Formula; Space group; System; Functional; Remark; Result
tetragonal Rh6MnTa; P4/mmm, no. 123; -; MACE-MPA-0 (machine-learned potential); -; volume 14.6 Å³/atom
triclinic C6H8F4Hg2N2; P-1, no. 2; -; DD-RSH-CAM; -; computed band gap 5.72 eV
Hf2Sn3S2Se8; P3m1; +4.5% biaxial strain in the (0001) plane, other dimensions held; HSE06+D3; doubtful: two programs disagree under rev-vdW-DF2; energy relative to the unstrained cell 42.68 meV/atom
hexagonal Co7Cu; P-6m2, no. 187; -; r2SCAN+rVV10; -; "density of states within about 0.2 eV of the Fermi level 0.711 states/eV per atom; spin polarisation near the Fermi level -64.21 %; largest spin moment on one atom 1.887 μB"
tetragonal CoCsC4O4; I-4, no. 82; -1.5% (001) biaxial strain; HSE06 hybrid DFT; -; computed smallest direct gap 5.159 eV
trigonal Al2PdPt3Y2; P3m1, no. 156; ε_[0001] = -1.5%, uniaxial; revTPSS; -; computed band gap 0.00 eV
trigonal Al3InB2N6; P3m1, no. 156; external pressure of 10 GPa; r2SCAN meta-GGA; -; volume 9.3 Å³/atom
tetragonal Ga2Ir2Mg; P4/mbm, no. 127; external pressure of 6 GPa; MACE-MPA-0 (machine-learned potential); -; volume 15.0 Å³/atom